Within HSE06 on r2SCAN geometries, an O atom (bonded to 1 In, 1 Ga and 2 Zn; 2.71 Å from the defect) at an O vacancy holding one H (charge -1; as H on metal; the missing O was bonded to 1 Ga and 2 Zn; nearest metals Ga at 1.8 Å, Zn at 2.1 Å, In at 2.5 Å, Zn at 3.0 Å and Zn at 3.4 Å) in amorphous InGaZnO4 (remark: such values missed their lab check; a learned potential made the glass; metals trap two of the electrons, and in HSE06 such forms are almost never as stable as charge +1; includes a lasting rearrangement of the glass) is found to have a quadrupole coupling C_Q of ¹⁷O of 1.91 MHz.